We ran r2SCAN, harmonic on HfCuAsSe (P3m1) (element: Cu) and found that its RMS displacement of Cu along one axis at 298 K (r2SCAN) is 0.094 Å.